Computed values

1. cubic Ga8Sb7P (space group F-43m): DFT-LDA (remark: doubtful: it includes the strain energy of another functional's geometry) energy of mixing from GaP and GaSb in the F-43m structure 30.92 meV/atom
2. tetragonal Ga2SbP (space group P-4m2): PET-MAD-S 1.6 (machine-learned potential) energy of mixing from GaP and GaSb in the F-43m structure 79.13 meV/atom